Crystal  Symmetry  Case  Theory  Result
Ta2C  P63mc  temperature: 1600  PET-MAD corrected by r²SCAN  difference between the largest and the smallest expansion along the cell's axes, from 300 K to 1600 K, in dynamics under a potential corrected by DFT 2.7 10⁻⁶/K
InPaO3  Pm-3m  -  r2SCAN meta-GGA  density 7.81 g/cm³; energy above competing phases 164 meV/atom; cohesive energy 6.30 eV/atom
Hf4Ti2Os4Pd3  I4/mmm  -  r2SCAN meta-GGA  net magnetic moment 0.00 μB/atom
spinel ZnGa2O4  -  -  r2SCAN meta-GGA  volume 10.3 Å³/atom
BiNb2O6  Pnma  neutral O vacancy  r2SCAN meta-GGA  change of the net moment by a vacancy -7.31 μB
Ba2La8Al2Bi2O3  I4/mmm  -  r2SCAN meta-GGA  density 6.44 g/cm³; energy above competing phases 25 meV/atom; cohesive energy 4.83 eV/atom; states at Fermi level 0.67 per eV per atom
AlSi2Te  P-3m1  -  r²SCAN+D4  density 3.46 g/cm³; energy above competing phases 8 meV/atom
Ba2Zr9C6Bi4  R-3  -  r2SCAN meta-GGA  formation energy -0.90 eV/atom